Simulation summary

## ZrTi7N8 (Fm-3m)
r²SCAN results
phonon energy below which half of the resistivity at 77 K lies: 22 meV

## LaIrGe (I41md)
PBEsol with spin–orbit coupling results
phonon energy below which half of the resistivity at 77 K lies: 7.7 meV

## Be13 Ca1 (Fm3̄c, no. 226)
r²SCAN results
phonon energy below which half of the resistivity at 77 K lies: 27 meV

## DyAl2 (Fd-3m)
r²SCAN results
phonon energy below which half of the resistivity at 77 K lies: 14 meV

## Dy4 Ga12 Ni1 (Im3̄m, no. 229)
r²SCAN results
phonon energy below which half of the resistivity at 77 K lies: 12 meV

## Pt1 Rh1 Sb2 (P3̄m1, no. 164)
PBEsol with spin–orbit coupling results
phonon energy below which half of the resistivity at 77 K lies: 7.6 meV

## ScMg2Rh3 (P-3m1)
r²SCAN results
phonon energy below which half of the resistivity at 77 K lies: 15 meV

## Ba1 Ni2 Si2 (Cmcm, no. 63)
r²SCAN results
phonon energy below which half of the resistivity at 77 K lies: 14 meV